First-principles data

With r2SCAN+rVV10, we obtain for a film of F-43m GaP(110) on P-4m2 Si₃Ge(112) [diamond structure (110)], lattice match 3 (remark: this method missed its lab check) a ΔEv (film relative to the substrate) of -0.62 eV and a ΔEc (film relative to the substrate) of 0.70 eV.
With r2SCAN+rVV10 with HSE06 band edges, we obtain for a film of P2/c GdTaO₄(001) on P3₁21 AlPO₄(10-10) (remark: 4f levels left out) a ΔEv (film relative to the substrate) of 4.12 eV and a ΔEc (film relative to the substrate) of 1.88 eV.